Calculated properties

Sc4O3N2 (Cmcm), neutral N vacancy, N-rich | DFT (r2SCAN) | formation energy 3.51 eV
B1 Na1 O4 Si1 (I-4) | DFT (r2SCAN) | formation energy -2.72 eV/atom
Mn4 O9 V2 (P-3c1) | r2SCAN+U | volume 10.7 Å³/atom
Mn1 O6 Pb2 (P4_2/mnm) | r2SCAN+U | density 8.46 g/cm³ | energy above competing phases 69 meV/atom
K1 O3 Re1 (Cmmm) | DFT (r2SCAN) | bulk modulus 125 GPa
Nb2 O8 W1 (Pmmn) | DFT (r2SCAN) | formation energy -2.67 eV/atom
HfNb3Se2 (C2/m), (101) surface | r2SCAN+rVV10 | work function 3.89 eV
Al2 Cd2 Te5 (C2), (101) slab | r2SCAN+rVV10 | semilocal ionisation energy 5.64 eV | semilocal electron affinity 3.52 eV